When monoclinic NiVP2O8 (P2_1/m, monoclinic) (at 600 K) is calculated with r2SCAN+U, the lattice thermal conductivity within one 100 nm grain (a) is 4.1 W/(m K), the lattice thermal conductivity within one 100 nm grain (b) is 3.5 W/(m K) and the lattice thermal conductivity within one 100 nm grain (c) is 3.5 W/(m K).
When monoclinic Nb2Mg3O8 (C2/m, monoclinic) (at 600 K) is calculated with DFT-r2SCAN, the lattice thermal conductivity within one 100 nm grain (a) is 4.0 W/(m K), the lattice thermal conductivity within one 100 nm grain (b) is 4.2 W/(m K) and the lattice thermal conductivity within one 100 nm grain (c) is 4.2 W/(m K).
We ran DFT-r2SCAN on hexagonal Y3Se4O12F (P6_3, hexagonal) (at 300 K) and found that its lattice thermal conductivity within one 100 nm grain (a) is 0.83 W/(m K), its lattice thermal conductivity within one 100 nm grain (b) is 0.83 W/(m K) and its lattice thermal conductivity within one 100 nm grain (c) is 1.2 W/(m K).
When orthorhombic HfCrCuS4 (Imma, orthorhombic) (at 600 K) is calculated with DFT-r2SCAN, the lattice thermal conductivity within one 100 nm grain (a) is 2.2 W/(m K), the lattice thermal conductivity within one 100 nm grain (b) is 2.3 W/(m K) and the lattice thermal conductivity within one 100 nm grain (c) is 1.5 W/(m K).
We ran r2SCAN+rVV10 on GaCsS2-mC16 (at 300 K) and found that its lattice thermal conductivity within one 100 nm grain (a) is 1.0 W/(m K), its lattice thermal conductivity within one 100 nm grain (b) is 0.56 W/(m K) and its lattice thermal conductivity within one 100 nm grain (c) is 3.4 W/(m K).
We ran DFT-r2SCAN on trigonal CdAs2O6 (P-31m, trigonal) (at 600 K) and found that its lattice thermal conductivity within one 100 nm grain (a) is 6.2 W/(m K), its lattice thermal conductivity within one 100 nm grain (b) is 6.2 W/(m K) and its lattice thermal conductivity within one 100 nm grain (c) is 2.4 W/(m K).
When Cu2BeSiS4 (I-42m) (at 300 K) is calculated with DFT-r2SCAN, the lattice thermal conductivity within one 100 nm grain (a) is 5.5 W/(m K), the lattice thermal conductivity within one 100 nm grain (b) is 5.5 W/(m K) and the lattice thermal conductivity within one 100 nm grain (c) is 3.3 W/(m K).
We ran r2SCAN+rVV10 on monoclinic Ga2Ag2Te3S (C2, monoclinic) (at 300 K) and found that its lattice thermal conductivity within one 100 nm grain (a) is 0.62 W/(m K), its lattice thermal conductivity within one 100 nm grain (b) is 0.61 W/(m K) and its lattice thermal conductivity within one 100 nm grain (c) is 0.57 W/(m K).
We ran r2SCAN+rVV10 on orthorhombic AuF2 (Cmce, orthorhombic) (at 300 K) and found that its lattice thermal conductivity within one 100 nm grain (a) is 4.9 W/(m K), its lattice thermal conductivity within one 100 nm grain (b) is 0.89 W/(m K) and its lattice thermal conductivity within one 100 nm grain (c) is 3.4 W/(m K).
We ran DFT-r2SCAN on monoclinic Ta2O5 (Cm, monoclinic) (at 600 K) and found that its lattice thermal conductivity within one 100 nm grain (a) is 1.7 W/(m K), its lattice thermal conductivity within one 100 nm grain (b) is 1.4 W/(m K) and its lattice thermal conductivity within one 100 nm grain (c) is 2.1 W/(m K).
When orthorhombic Zn3CdSe4 (Amm2, orthorhombic) (at 300 K) is calculated with r2SCAN+rVV10, the lattice thermal conductivity within one 100 nm grain (a) is 4.5 W/(m K), the lattice thermal conductivity within one 100 nm grain (b) is 3.5 W/(m K) and the lattice thermal conductivity within one 100 nm grain (c) is 3.4 W/(m K).
When monoclinic NaCaSiO4H (P2_1, monoclinic) (at 300 K) is calculated with DFT-r2SCAN, the lattice thermal conductivity within one 100 nm grain (a) is 1.9 W/(m K), the lattice thermal conductivity within one 100 nm grain (b) is 3.2 W/(m K) and the lattice thermal conductivity within one 100 nm grain (c) is 2.0 W/(m K).
When monoclinic HfZn2O4 (C2/m, monoclinic) (at 600 K) is calculated with DFT-r2SCAN, the lattice thermal conductivity within one 100 nm grain (a) is 3.0 W/(m K), the lattice thermal conductivity within one 100 nm grain (b) is 5.6 W/(m K) and the lattice thermal conductivity within one 100 nm grain (c) is 3.7 W/(m K).
We ran DFT-r2SCAN on monoclinic Al2Sr2GeO7 (P2_1, monoclinic) (at 300 K) and found that its lattice thermal conductivity within one 100 nm grain (a) is 1.9 W/(m K), its lattice thermal conductivity within one 100 nm grain (b) is 2.5 W/(m K) and its lattice thermal conductivity within one 100 nm grain (c) is 2.4 W/(m K).
We ran r2SCAN+rVV10 on hexagonal CaAs (P-62m, hexagonal) (at 600 K) and found that its lattice thermal conductivity within one 100 nm grain (a) is 2.1 W/(m K), its lattice thermal conductivity within one 100 nm grain (b) is 2.1 W/(m K) and its lattice thermal conductivity within one 100 nm grain (c) is 2.0 W/(m K).
We ran DFT-r2SCAN on swedenborgite (Be4NaSbO7) (at 600 K) and found that its lattice thermal conductivity within one 100 nm grain (a) is 5.4 W/(m K), its lattice thermal conductivity within one 100 nm grain (b) is 5.4 W/(m K) and its lattice thermal conductivity within one 100 nm grain (c) is 4.5 W/(m K).
We ran DFT-r2SCAN on tetragonal NbYO4 (I4_1/amd, tetragonal) (at 300 K) and found that its lattice thermal conductivity within one 100 nm grain (a) is 2.7 W/(m K), its lattice thermal conductivity within one 100 nm grain (b) is 2.7 W/(m K) and its lattice thermal conductivity within one 100 nm grain (c) is 3.2 W/(m K).
When rhombohedral ScLa3O6 (R-3, rhombohedral) (at 600 K) is calculated with DFT-r2SCAN, the lattice thermal conductivity within one 100 nm grain (a) is 2.3 W/(m K), the lattice thermal conductivity within one 100 nm grain (b) is 2.3 W/(m K) and the lattice thermal conductivity within one 100 nm grain (c) is 1.9 W/(m K).
When orthorhombic MnGdGe2O7 (Cmme, orthorhombic) (at 600 K) is calculated with r2SCAN+U, the lattice thermal conductivity within one 100 nm grain (a) is 2.6 W/(m K), the lattice thermal conductivity within one 100 nm grain (b) is 2.5 W/(m K) and the lattice thermal conductivity within one 100 nm grain (c) is 3.4 W/(m K).
When SrCa2P2 (P-3m1) (at 600 K) is calculated with r2SCAN+rVV10, the lattice thermal conductivity within one 100 nm grain (a) is 1.8 W/(m K), the lattice thermal conductivity within one 100 nm grain (b) is 1.8 W/(m K) and the lattice thermal conductivity within one 100 nm grain (c) is 1.6 W/(m K).
When tetragonal In2Ra3O5Cl2 (I4/mmm, tetragonal) (at 300 K) is calculated with DFT-r2SCAN, the lattice thermal conductivity within one 100 nm grain (a) is 2.3 W/(m K), the lattice thermal conductivity within one 100 nm grain (b) is 2.3 W/(m K) and the lattice thermal conductivity within one 100 nm grain (c) is 0.56 W/(m K).
When CuScOS (R-3m) (at 300 K) is calculated with DFT-r2SCAN, the lattice thermal conductivity within one 100 nm grain (a) is 2.4 W/(m K), the lattice thermal conductivity within one 100 nm grain (b) is 2.4 W/(m K) and the lattice thermal conductivity within one 100 nm grain (c) is 1.8 W/(m K).
We ran r2SCAN+rVV10 on AgAlSiTe4 (I-4) (at 600 K) and found that its lattice thermal conductivity within one 100 nm grain (a) is 0.86 W/(m K), its lattice thermal conductivity within one 100 nm grain (b) is 0.86 W/(m K) and its lattice thermal conductivity within one 100 nm grain (c) is 0.82 W/(m K).
We ran r2SCAN+rVV10 on trigonal Sr3TeS2 (P-3m1, trigonal) (at 300 K) and found that its lattice thermal conductivity within one 100 nm grain (a) is 3.3 W/(m K), its lattice thermal conductivity within one 100 nm grain (b) is 3.3 W/(m K) and its lattice thermal conductivity within one 100 nm grain (c) is 3.0 W/(m K).